Calculated properties

compound; symmetry; functional; density of electronic states g(E) within roughly 0.2 eV on either side of the Fermi level [states/eV per atom]; average electron speed at the Fermi level [10⁵ m/s]
Ag2Lu; I4/mmm; HSE06; 0.317; 7.293